Simulation summary

r2SCAN+rVV10 gives C₂₄H₂₂N₈O₈Zn [P-1] a mean Bader atomic volume of zinc of 9.1 Å^3, a mean Bader atomic volume of carbon of 10.0 Å^3, a mean Bader atomic volume of oxygen of 15.6 Å^3, a mean Bader atomic volume of nitrogen of 11.9 Å^3 and a mean Bader atomic volume of hydrogen of 5.1 Å^3.
r2SCAN+U predicts that BaFe₂O₄ [P6₃22] has a mean Bader atomic volume of barium of 26.4 Å^3, a mean Bader atomic volume of iron of 10.1 Å^3 and a mean Bader atomic volume of oxygen of 16.5 Å^3.
DFT (r2SCAN) predicts that purple plague (AuAl2) [Fm-3m] has a mean Bader atomic volume of gold of 38.4 Å^3 and a mean Bader atomic volume of aluminum of 7.9 Å^3.
r2SCAN+rVV10 gives Rb2KAuO2 [Pnnm] a mean Bader atomic volume of rubidium of 26.3 Å^3, a mean Bader atomic volume of potassium of 20.8 Å^3, a mean Bader atomic volume of gold of 32.8 Å^3 and a mean Bader atomic volume of oxygen of 16.6 Å^3.
r2SCAN+U+rVV10 gives LiMn5Br12 [C2/m] a mean Bader atomic volume of lithium of 3.8 Å^3, a mean Bader atomic volume of manganese of 11.8 Å^3 and a mean Bader atomic volume of bromine of 34.2 Å^3.
DFT (r2SCAN) predicts that Y2Co5Ni5 [Pmmm] has a mean Bader atomic volume of yttrium of 14.1 Å^3, a mean Bader atomic volume of cobalt of 13.6 Å^3 and a mean Bader atomic volume of nickel of 13.5 Å^3.
DFT (r2SCAN) gives Y3Pt3In2Sn [Amm2] a mean Bader atomic volume of yttrium of 15.2 Å^3, a mean Bader atomic volume of platinum of 27.8 Å^3, a mean Bader atomic volume of indium of 21.4 Å^3 and a mean Bader atomic volume of tin of 22.9 Å^3.
DFT (r2SCAN) gives Ba₃Ge₆O₁₂N₂ [P-3] a mean Bader atomic volume of barium of 25.3 Å^3, a mean Bader atomic volume of germanium of 8.0 Å^3, a mean Bader atomic volume of oxygen of 16.3 Å^3 and a mean Bader atomic volume of nitrogen of 14.0 Å^3.
DFT (r2SCAN) gives Ac₂ZnRhO₆ [P2₁/c] a mean Bader atomic volume of zinc of 8.1 Å^3, a mean Bader atomic volume of rhodium of 10.5 Å^3, a mean Bader atomic volume of actinium of 20.1 Å^3 and a mean Bader atomic volume of oxygen of 11.8 Å^3.
DFT (r2SCAN) predicts that La₃ZnIn₃ [C2/m] has a mean Bader atomic volume of lanthanum of 27.2 Å^3, a mean Bader atomic volume of zinc of 22.8 Å^3 and a mean Bader atomic volume of indium of 34.7 Å^3.
DFT (r2SCAN) gives Ba₄PoO₆ [R-3c] a mean Bader atomic volume of barium of 24.8 Å^3, a mean Bader atomic volume of polonium of 15.3 Å^3 and a mean Bader atomic volume of oxygen of 16.3 Å^3.
DFT (r2SCAN) predicts that Zr₂TiNi₂Pd₂As₄ [Pm] has a mean Bader atomic volume of zirconium of 13.8 Å^3, a mean Bader atomic volume of titanium of 10.7 Å^3, a mean Bader atomic volume of nickel of 12.9 Å^3, a mean Bader atomic volume of palladium of 17.8 Å^3 and a mean Bader atomic volume of arsenic of 20.8 Å^3.